Calculated properties

PBE+D3(BJ) gives In3GaSe2S2 [P3m1] a me* of 0.12 mₑ. GGA-PBEsol gives GaAlAsP [Cm] (remark: doubtful) a me* of 0.35 mₑ. GGA-PBE gives Na3SbSeS3 [R3m] (-1.5% isotropic strain within the (0001) plane) (remark: doubtful) a me* of 0.81 mₑ. GFN1-xTB (tight binding) predicts that GeSi9 [I-4m2] (remark: doubtful) has a me* of 0.35 mₑ. GGA-PBE gives Li3PSeS3 [Ama2] (remark: doubtful) a me* of 1.08 mₑ. GGA-PBEsol gives Ba2ScTaO6 [P4/mmm] (-3.6% isotropic strain within the (001) plane) (remark: doubtful) a me* of 0.41 mₑ. vdW-DF-cx predicts that BiIn2GaO6 [R3] has a me* of 1.13 mₑ. PBE+D3(BJ) predicts that CuAu-ordered GaAlAs2 [P-4m2] (+3% uniaxial deformation along [100]) has a me* of 0.15 mₑ. r2SCAN meta-GGA predicts that AlGa2SbAs2 [P3m1] (remark: doubtful: the gap is so narrow that the bands may be inverted) has a me* of 0.07 mₑ. rSCAN gives rock-salt AgCl [Fm-3m] (-0.75% uniaxial strain along [110]) a me* of 0.28 mₑ. Measurements on unstrained AgCl (Fm-3m) find an electron mass of 0.43 m_e (polaron). GGA-PBEsol gives AlGa4BN6 [P3m1] a me* of 0.26 mₑ. r2SCAN meta-GGA predicts that MgZn3S4 [Pm] has a me* of 0.22 mₑ.